DFT results

r2SCAN + SOC run on Ba₂OBr₂ [Ibam, No. 72], n-type carriers finished: highest power factor over relaxation time (300 K) = 3.3 ×10¹⁰ W/(m K² s), highest power factor over relaxation time (600 K) = 9.4 ×10¹⁰ W/(m K² s), highest power factor over relaxation time (900 K) = 18 ×10¹⁰ W/(m K² s)
r2SCAN + SOC run on Rb2SiS3 [C2/m], holes finished: highest power factor over relaxation time (300 K) = 6.8 ×10¹⁰ W/(m K² s), highest power factor over relaxation time (600 K) = 7.6 ×10¹⁰ W/(m K² s), highest power factor over relaxation time (900 K) = 8.2 ×10¹⁰ W/(m K² s)
HSE06 + SOC run on GaMg₂CuS₄ [I-42m, No. 121], valence-band holes finished: highest power factor over relaxation time (300 K) = 20 ×10¹⁰ W/(m K² s), highest power factor over relaxation time (600 K) = 38 ×10¹⁰ W/(m K² s), highest power factor over relaxation time (900 K) = 46 ×10¹⁰ W/(m K² s)
HSE06 + SOC run on thortveitite-type V₂Zn₂O₇, valence-band holes finished: highest power factor over relaxation time (300 K) = 15 ×10¹⁰ W/(m K² s), highest power factor over relaxation time (600 K) = 36 ×10¹⁰ W/(m K² s), highest power factor over relaxation time (900 K) = 45 ×10¹⁰ W/(m K² s)
HSE06 + SOC run on ordered Mg₀.₅Hg₀.₂₅Zn₀.₂₅S [I-42m, No. 121], valence-band holes finished: highest power factor over relaxation time (with a coefficient of at least 100 microvolt per K, 300 K) = 20 ×10¹⁰ W/(m K² s)
HSE06 + SOC run on TaZnO₃F [P-1, No. 2], n-type carriers finished: highest power factor over relaxation time (300 K) = 10 ×10¹⁰ W/(m K² s), highest power factor over relaxation time (600 K) = 20 ×10¹⁰ W/(m K² s), highest power factor over relaxation time (900 K) = 27 ×10¹⁰ W/(m K² s)
HSE06 + SOC run on C2H4AgN5O5 [Cc], holes (remark: The holes are so heavy that they may hop rather than move in bands, which the calculation assumes) finished: highest power factor over relaxation time (300 K) = 3.7 ×10¹⁰ W/(m K² s), highest power factor over relaxation time (600 K) = 4.0 ×10¹⁰ W/(m K² s), highest power factor over relaxation time (900 K) = 3.7 ×10¹⁰ W/(m K² s)
HSE06 + SOC run on Cu₂BaSiS₄ [I222, No. 23], valence-band holes finished: highest power factor over relaxation time (300 K) = 3.2 ×10¹⁰ W/(m K² s), highest power factor over relaxation time (600 K) = 8.5 ×10¹⁰ W/(m K² s), highest power factor over relaxation time (900 K) = 15 ×10¹⁰ W/(m K² s)
HSE06 + SOC run on Bi₂O₂S [I4/mmm, No. 139], valence-band holes finished: highest power factor over relaxation time (300 K) = 140 ×10¹⁰ W/(m K² s), highest power factor over relaxation time (600 K) = 190 ×10¹⁰ W/(m K² s), highest power factor over relaxation time (900 K) = 210 ×10¹⁰ W/(m K² s)
r2SCAN + SOC run on Ag₂GeO₃ [P2₁2₁2₁, No. 19], valence-band holes (remark: The undoped crystal's own electrons and holes change the coefficient by 10 μV/K or more up to 10¹⁹ per cm³ at 600 K and up to 10²⁰ at 900 K, and the second set's often at heavier doping and lower temperature too. Those values, of which some even have their sign reversed, hang on the gap, and on giving electrons and holes the same relaxation time. r2SCAN usually makes a gap too narrow. HSE06 gives these bands a gap of 1.29 eV) finished: highest power factor over relaxation time (300 K) = 7.0 ×10¹⁰ W/(m K² s), highest power factor over relaxation time (600 K) = 12 ×10¹⁰ W/(m K² s), highest power factor over relaxation time (900 K) = 15 ×10¹⁰ W/(m K² s)
r2SCAN + SOC run on ordered W₀.₅Mo₀.₅S₂ [Cmm2, No. 35], valence-band holes (remark: The undoped crystal's own electrons and holes change the coefficient by 10 μV/K or more up to 10¹⁸ per cm³ at 900 K, and the second set's often at heavier doping and lower temperature too. Those values hang on the gap, and on giving electrons and holes the same relaxation time. r2SCAN usually makes a gap too narrow. HSE06 gives these bands a gap of 1.49 eV) finished: highest power factor over relaxation time (300 K) = 3.7 ×10¹⁰ W/(m K² s), highest power factor over relaxation time (600 K) = 10 ×10¹⁰ W/(m K² s), highest power factor over relaxation time (900 K) = 23 ×10¹⁰ W/(m K² s)
HSE06 + SOC run on AgLaBaTe₂S [Cmcm, No. 63], valence-band holes finished: highest power factor over relaxation time (300 K) = 8.7 ×10¹⁰ W/(m K² s), highest power factor over relaxation time (600 K) = 19 ×10¹⁰ W/(m K² s), highest power factor over relaxation time (900 K) = 30 ×10¹⁰ W/(m K² s)